Computed values

Formula, Symmetry, Case, Theory, Remark, "Lowest principal value of the elastic dipole (positive if it expands the crystal) (charge -2, Fermi level at the valence band top) [eV]", "Middle principal value of the elastic dipole (positive if it expands the crystal) (charge -2, Fermi level at the valence band top) [eV]", "Highest principal value of the elastic dipole (positive if it expands the crystal) (charge -2, Fermi level at the valence band top) [eV]"
alpha-Al2O3, R-3c, "F on O's site next to Zn on Al's site, in its lowest form at each charge", r2SCAN meta-GGA, not checked against measurements, 5.6, 23.7, 29.1